Computed values

fluorinated monoclinic HfO2(-111) surface (18.3 F/nm²), surface F atom (bonded to Hf; 0.4 Å below the adsorbate-free surface's top heavy atom) beside intact adsorbed N2H4, surface coverage 0.76 nm⁻² | r2SCAN on r2SCAN+rVV10 geometries (remark: the surface is metastable, as it has a lower form; a bond of the surface opens) | F Bader charge (ground state): -0.68 e | Bader charge on F in the core-hole state, including the charge of the hole: 0.05 e
clean (0001) surface of β-Si3N4, F atom (bonded to C, and to Si of the surface) of intact adsorbed octafluorocyclobutane, surface coverage 0.67 nm⁻² | r2SCAN on r2SCAN+rVV10 geometries (remark: the surface is metastable, as it has a lower form; at best metastable, as a reacted form is lower) | F Bader charge (ground state): -0.71 e | Bader charge on F in the core-hole state, including the charge of the hole: -0.02 e | number of electrons gained by the adsorbate on core-hole formation from Bader analysis, which overestimates the charge transfer: 0.14